Calculated properties

CCSD(T)//ωB97X-D3(BJ) predicts that gaseous ReH3 (name: rhenium trihydride) (remark: not checked against measurements; a ground state's spin is unsure; spin-contaminated) has a VIE of 8.96 eV. HSE06 predicts that YCI (C2/m, #12) (r2SCAN structure, axes b < a < c) (remark: without dispersion, so weakly bound layers or chains may lie too far apart) has a product of bulk resistivity and electron mean free path ρ_0λ (constant λ, conductivity averaged over directions) of 43.2 ×10⁻¹⁶ Ω m².